Simulation summary

Within HSEsol, LaSc7In8Se16 [C2/m] is found to have a ΔE_f of -1.35 eV per atom.